Simulation summary

[transition-state theory on rev-vdW-DF2//r2SCAN+rVV10] bare Ru(0001), reaction HfCp(NMe2)3 → C11H22HfN3* + H* (by C-H scission; HfCp(NMe2)3 = (cyclopentadienyl)tris(dimethylamido)hafnium) at a full inhibitor layer of ethanethiol (bound by EtSH → C2H5S* + ½ H2; 6.3 per nm²), 1.57 nm² cell, gas at 10 Pa (remark: not checked against measurements; an unconfirmed saddle; with estimated vibrations): Arrhenius activation energy Ea with the adsorbed state as initial state, T = 250 °C = 2.67 eV, base-10 logarithm of the unimolecular rate constant from the adsorbed state in s⁻¹ at 250 °C = -17.4, lg of the reactive collision probability at the surface at 250 °C = -32.4
[ωB97M-V//ωB97X-D3(BJ)] gas-phase dissociation LaMe2⁺ → LaMe⁺ + CH3 (remark: not checked against measurements): dissociation energy D_0 = 2.76 eV